Simulation summary

Q: What does DFT-r2SCAN give for Ca3N2 (R-3c)?
A: The computed minimum direct band gap is 1.39 eV.
As measured, Ca3N2 (α, anti-bixbyite, Ia-3) has a band gap of 1.55 eV.

Task: estimate the DFT-HSE06 result for AlGaCs2H6 (C2/m).
Answer: computed minimum direct band gap 1.47 eV

Task: estimate the DFT-HSE06 result for B2P3 (Pm).
Answer: computed minimum direct band gap 1.86 eV

Task: estimate the DFT-HSE06 result for CdLuNaTe3 (R3m).
Answer: computed minimum direct band gap 2.28 eV, volumetric mass density 5.90 g/cm3 and decomposition energy (negative if stable) 31 meV/atom

Q: What does DFT-HSE06 give for wurtzite-derived orthorhombic SnZnN2 (Pna2_1)?
A: The computed minimum direct band gap is 1.33 eV.

Task: estimate the DFT-HSE06 result for BaP3 (C2/m).
Answer: computed minimum direct band gap 1.23 eV

Q: What does DFT-HSE06 give for Ag2BaC4 (P6/mmm)?
A: The computed minimum direct band gap is 1.74 eV.

Task: estimate the DFT-HSE06 result for KAsF4 (P2_1).
Answer: computed minimum direct band gap 6.40 eV